{"compound": "Sc6Cu6Be14Zn3", "space_group": "R-3m", "method": "r²SCAN", "magnetic moment [μB/atom]": 0.00}
{"compound": "orthorhombic CdF2·2H2O", "space_group": "C222_1", "method": "HSE06", "calculated bandgap energy [eV]": 5.73}
{"compound": "trigonal HfLiN6NaZr3", "space_group": "P3_112", "method": "PBEsol", "formation energy ΔE_cp relative to the most competing phases [meV atom⁻¹]": 47}
{"compound": "orthorhombic Si2Ta3W (001) surface", "space_group": "Fmm2", "method": "r²SCAN", "surface energy [J/m^2]": 2.79}
{"compound": "triclinic FeGdIn12Se21", "space_group": "P1", "method": "r2SCAN+rVV10", "bulk elastic modulus [GPa]": 29}
{"compound": "trigonal As2O6Pb", "space_group": "P-31m", "method": "r²SCAN", "ΔH_f [eV atom⁻¹]": -1.39}
{"compound": "half-Heusler HfRhSb", "space_group": "F-43m", "system": "neutral Rh vacancy", "method": "r²SCAN", "net magnetic moment of the vacancy supercell relative to the pristine supercell [μB]": 0.00}
{"compound": "bixbyite alumina", "method": "r²SCAN", "magnetic moment [μB/atom]": 0.00}
{"compound": "monoclinic FeO6Si2V (010) surface", "space_group": "P2_1/c", "system": "on: cation", "method": "r2SCAN+U", "adsorption energy E_ads of CO on a surface metal or metalloid cation [eV]": -1.13, "adsorption energy E_ads of H2O on a surface metal or metalloid cation [eV]": -1.30, "adsorption energy difference (CO minus H2O) at a metal or metalloid cation site [eV]": 0.17}
{"compound": "triclinic Ba3NbO9V", "space_group": "P1", "method": "r²SCAN", "magnetic moment [μB/atom]": 0.00}
{"compound": "orthorhombic Au4Cu2Pd3Sn (010) surface", "space_group": "Cmmm", "method": "learned potential, on a structure that it relaxed and DFT didn't", "machine-learning force field (MLFF) adsorption energy ΔE_ads of O at a geometry relaxed only with the MLFF [eV]": 2.94, "OH adsorption energy from a machine learning potential (structure relaxed with that potential, not DFT) [eV]": 1.27, "OOH adsorption energy from a machine learning potential (structure relaxed with that potential, not DFT) [eV]": 4.83}
{"compound": "monoclinic Al8Ba8NO39Sr7Y9", "space_group": "Pm", "method": "PBE0", "calculated SOC-corrected band gap [eV]": 4.77, "D_calc [g cm⁻³]": 5.52, "formation energy ΔE_cp relative to the most competing phases [meV atom⁻¹]": 67}
{"compound": "monoclinic CuNbO3", "space_group": "C2/m", "method": "r²SCAN", "ΔH_f [eV atom⁻¹]": -2.12}
{"compound": "Hf4Pt4InSb3", "space_group": "P-43m", "system": "(100) surface", "method": "r²SCAN", "surface energy [J/m^2]": 1.36}
{"compound": "orthorhombic Mo2Si6V (011) surface", "space_group": "Immm", "method": "r²SCAN", "surface energy [J/m^2]": 2.35}
{"compound": "tetragonal Ba4LaSbSe4 (001) surface", "space_group": "I4/m", "method": "r²SCAN", "surface energy [J/m^2]": 0.37}